First-principles data

crystal; symmetry; functional; remark; ΔH_mix relative to Mo4CoPtNi2 (P4/mmm) and Mo4MnPtNi2 (P4/mmm) [meV atom⁻¹]
Mo8MnCoPt2Ni4; No. 139; BLYP; doubtful: it includes the strain energy of another functional's geometry; -2.335